Calculated properties

Crystal; Space group; Functional; Density of states within about 0.2 eV of the Fermi energy [states/eV per atom]
Ca₃PdCu; P2₁/m, monoclinic; HSE12s+SOC; 0.414